* Ca2AuGa [P4/mmm], neutral Ga vacancy, 32-atom cell, from the pure elements: DFT-r2SCAN (remark: doubtful) energy of formation 0.92 eV
* rhombohedral TlNdS$_{2}$ [R$\bar{3}$m, rhombohedral]: HISS highest spin moment of any atom 2.974 Bohr magnetons
* rhombohedral Cd$_{5}$MgS$_{6}$ [R3, rhombohedral], neutral F in an interstitial position (F$_{i}$), 24-atom cell: DFT-r2SCAN greatest distance moved by any host atom 0.406 Å
* Ir2ZnGa [P4/mmm]: r2SCAN+SOC heat of formation -0.36 eV atom⁻¹
* monoclinic Ag$_{3}$KTe$_{2}$(110) surface [C2/m, monoclinic], 4.3 Å film: DFT-r2SCAN surface energy σ 0.32 J/m2
* trigonal Cu$_{2}$RhMg$_{3}$(10$\bar{1}$0) surface [P$\bar{3}$m1, trigonal], 11.4 Å film: DFT-r2SCAN surface energy σ 1.30 J/m2
* RuIr3Co [C2/m], (100) surface, 9.7 Å film: DFT-PBEsol DOS within ~0.2 eV of E$_{F}$ 1.168 states/eV per atom, DOS spin polarization near E$_{F}$ -3.04 %, highest spin moment of any atom 1.631 Bohr magnetons
* Cs2NaTbCl6 [Fm-3m], Br substituting for Cl, 1 in 18: DFT-HSE06 computed energy separation between the highest filled and lowest empty states 5.962 eV, total spin magnetic moment of the cell 18 Bohr magnetons, highest spin moment of any atom 5.886 Bohr magnetons
* MgSnZn2O4 [Cm], (010) surface, 6.7 Å film: SG4 ionization potential 4.53 eV
* Hf2ZrS4Te2 [C2/m]: HSE12s+SOC computed direct gap E$_{g}$,dir 0.657 eV
* tetragonal Ni$_{2}$RhV [P4/mmm, tetragonal]: MGGAC DOS within ~0.4 eV of E$_{F}$ 0.975 states/eV per atom
* tetragonal AuRu$_{4}$Sc$_{5}$ [P4/mmm, tetragonal]: DFT-r2SCAN cell length a 3.232 Å, lattice parameter c 16.14 Å, mass density 8.133 g/cm³, mean distance to the closest neighbouring atom 2.750 Å, minimum distance between any two atoms 2.694 Å
* triclinic RuMo$_{2}$Se$_{4}$ [P$\bar{1}$, triclinic], Re dopant on a Mo site (Re$_{Mo}$) (site 1 of 2), 1 in 8: DFT-HSE06 computed largest eigenvalue gap in the neighborhood of the Fermi level 0.777 eV, computed energy separation between the highest filled and lowest empty states 0.000 eV; vs experiment: undoped RuMo2Se4 (Chevrel phase, R-3): band gap 1.3 eV
* tetragonal Ir$_{2}$SrSi$_{2}$(100) surface [I4/mmm, tetragonal], 16.4 Å film: DFT-r2SCAN work function 4.11 eV
* Au2Ag3 [R-3m]: DFT-HSE06 computed VBM–CBM gap 0.00 eV
* trigonal ordered Hf$_{0.2}$Ti$_{0.8}$Te$_{2}$ [P$\bar{3}$m1, trigonal], Se dopant on a Te site (Se$_{Te}$) (site 5 of 5), 1 in 30: r2SCAN+D3(BJ) cell length a 3.817 Å, lattice parameter c 32.76 Å, mean dopant-site bond length (CN = 3) 2.556 Å, ΔV$_{atom}$/V$_{atom}$ -0.600 %
* tetragonal CoFeMn$_{2}$N$_{4}$ [I$\bar{4}$, tetragonal], Cd dopant on a Co site (Cd$_{Co}$), 1 in 4: DFT-r2SCAN cell length a 4.275 Å, lattice parameter c 8.469 Å, mean dopant-site bond length (CN = 4) 2.151 Å, ΔV$_{atom}$/V$_{atom}$ 3.196 %
* orthorhombic NiFeB [Pnma, orthorhombic]: rev-vdW-DF2 (remark: doubtful: it includes the strain energy of another functional's geometry) heat of formation -0.27 eV atom⁻¹
* orthorhombic ordered Hg$_{0.5}$Zn$_{0.5}$Se$_{0.5}$Te$_{0.5}$ [Pmn2$_{1}$, orthorhombic]: WC DOS within ~0.2 eV of E$_{F}$ 0.021 states/eV per atom
* monoclinic TiWHf$_{2}$O$_{8}$ [C2, monoclinic], neutral missing O atom (v$_{O}$) (next to 2 Hf and 1 Ti), 36-atom cell: DFT-HSE06 DOS within ~0.4 eV of E$_{F}$ 0.007 states/eV per atom, total spin magnetic moment of the cell 6 Bohr magnetons, highest spin moment of any atom 0.718 Bohr magnetons
* Ti2FeAl3 [P63/mmc]: MACE-MPA-0 (machine-learned potential) cell volume per atom 15.0 Å3/atom
* monoclinic Hg$_{3}$Tl$_{2}$Se$_{4}$ [C2/c, monoclinic], P dopant on a Se site (P$_{Se}$) (site 1 of 2), 1 in 16: MACE-MPA-0+D3(BJ) (machine-learned potential) substitutional energy 1.29 eV
* tetragonal actinium oxybromide [P4/nmm, tetragonal]: MS1 computed largest eigenvalue gap in the neighborhood of the Fermi level 4.880 eV, computed energy separation between the highest filled and lowest empty states 4.880 eV
* tetragonal ordered Sr$_{0.25}$Ca$_{0.75}$ZrO$_{3}$ [P$\bar{4}$2m, tetragonal]: TM average electron effective mass 0.87 m_e